DFT results

When hexagonal 2H-WS$_2$ (P63/mmc) with W sites 4.17% occupied by Ru (7.7×10²⁰ dopants/cm³) (bulk vdW solid, neutral dopant array, undoped-host lattice parameters from r2SCAN+rVV10, site point group mm2, SOC off) is calculated with TASK on r2SCAN+rVV10 geometries (remark: not checked against measurements; another form is close in energy, and other methods may prefer it), the ΔE$_{CBM}$ (doped minus undoped, host cores aligned) is 0.005 eV, the fraction of spectral weight preserved at the conduction band edge is 80 % and the fraction of the conduction band edge state on ruthenium is 2.2 %. When diamond-structure Ge (Fd-3m) in which O replaces 0.781% of the atoms (N_O = 3.4×10²⁰ cm⁻³) (periodic array of neutral dopants, at the undoped r2SCAN lattice, site symmetry mm2, no spin-orbit coupling, conduction band edge taken at L) is calculated with r²SCAN (remark: not checked against measurements; another form is close in energy, and other methods may prefer it; its carriers are neither clearly free nor bound), the ΔE$_{CBM}$ (doped minus undoped, host cores aligned) is 0.030 eV, the fraction of spectral weight preserved at the conduction band edge is 86 % and the fraction of the conduction band edge state on oxygen is 0.2 %. When InP (space group F-43m) doped with Sn to 1.2×10²¹ cm⁻³ (6.25% substitution of P) (periodically repeated neutral impurity, at the pure host's r2SCAN+rVV10 lattice constants, SOC not included) is calculated with LAK on r2SCAN geometries (remark: not checked against measurements; its carriers are neither clearly free nor bound), the ΔE$_{CBM}$ (doped minus undoped, host cores aligned) is 0.132 eV, the fraction of spectral weight preserved at the conduction band edge is 87 % and the fraction of the conduction band edge state on tin is 1.2 %. We ran HSE06 on r2SCAN geometries on Tl-doped 4H-SiC (P6₃mc, 1.3×10²¹ cm⁻³, 2.78% of Si sites substituted) (charge-neutral periodic doping, hexagonal site bonded to 4 carbon atoms, cell fixed to the undoped r2SCAN lattice, dopant site symmetry 3m, no spin-orbit interaction) (remark: not checked against measurements; another form is close in energy, and other methods may prefer it) and found that its ΔE$_{CBM}$ (doped minus undoped, host cores aligned) is 0.106 eV, its fraction of spectral weight preserved at the conduction band edge is 95 %, its fraction of the conduction band edge state on thallium is 1.4 % and its exchange splitting of the conduction band minimum (minority minus majority spin) is 0.012 eV.